Calculated properties

| Compound | Symmetry | Functional | Result |
|---|---|---|---|
| TiCoRhGe | F-43m | DFT-r2SCAN | states at the Fermi level 0.13 per eV per atom |
| Pt5Pd6Hf | Immm | DFT-r2SCAN | absorption of a small sphere in water (400 to 700 nm) 14 μm²/μm³; absorption of a small sphere in water (700 to 1350 nm) 3.1 μm²/μm³ |